Simulation summary

Crystal & Space group & Case & Functional & Remark & ¹¹B quadrupolar coupling constant C$_{Q}$ [MHz] \\
\hline
BN & F-43m & Be on B's site next to a vacancy of N, charge +1, spin 1/2, about C3v symmetry, nucleus: B with 4 N at 1.55 to 1.57 Å, 2.57 Å from the atom with the most spin, mean of 3 alike, the lower in isotropic coupling's size of 2 such & PBEsol on HSE06 geometries & the sign means little, as η is near 1 & 0.31 \\